Computed values

tetragonal Al3Ru2 (I4/mmm, tetragonal), C_i, most favorable C site, 2 Al + 4 Ru coordination, μ_C = μ(diamond)
functional: r²SCAN+rVV10 on rescaled r²SCAN geometries
remark: not checked against measurements
solution energy without ZPE correction: 1.76 eV